First-principles data

Compound  Space group  System  Method  Remark  Result
wurtzite gallium nitride  P6₃mc, No. 186  iron–vacancy complex (Fe_Ga–V_Ga), net spin 2 μB at charge 0 and 3 μB at charge -1  HISS  the spin is unsure; may be a broken-symmetry spin state; such values missed their lab check  PL FWHM (0 K, electron capture, initial charge 0) 0.43 eV; emission bandwidth at 0 K for hole capture by a center of charge -1 0.41 eV
c-silicon  -  gallium–sulfur complex (Ga_Si–S_Si), net spin 0 μB at charge +1 and 1 μB at charge 0  DFT (r2SCAN)  such values missed their lab check  PL FWHM (0 K, electron capture, initial charge +1) 0.06 eV; emission bandwidth at 0 K for hole capture by a center of charge 0 0.07 eV